Simulation summary

Task: estimate the PBEsol on HSE06 geometries result for a ruthenium-for-gallium substitution in wurtzite gallium mononitride (charge -1, spin 2, about Cs symmetry, nucleus: Ga with 4 N at 1.95 Å, 5.22 Å from the atom with the most spin) (remark: the ground state is unsure).
Answer: ⁶⁹Ga quadrupole coupling constant -0.73 MHz and Voronoi spin population of the atom 0.004 electrons